Crystal  Symmetry  Method  Remark  Highest Γ-point phonon frequency [cm⁻¹]
NaInSe2  R-3m, No. 166  r²SCAN+rVV10  without LO-TO splitting  206
CsBeB3O6  Pna2_1, No. 33  r2SCAN  without LO-TO splitting  1564